DFT results

[r2SCAN] LaPdO2 [P4/mmm]: crystallographic density D_x = 8.03 g/cm³, energy above the convex hull of competing phases = 344 meV atom⁻¹, cohesive energy = 5.59 eV per atom, D(E_F) = 0.27 per eV per atom
[r2SCAN] TcH [R-3m]: crystallographic density D_x = 10.26 g/cm³, energy above the convex hull of competing phases = 24 meV atom⁻¹, cohesive energy = 4.35 eV per atom, D(E_F) = 0.29 per eV per atom